Computed values

Within DFT-r2SCAN, Hg4Pd5Y [Cmmm] is found to have a formation enthalpy of -0.40 eV atom⁻¹.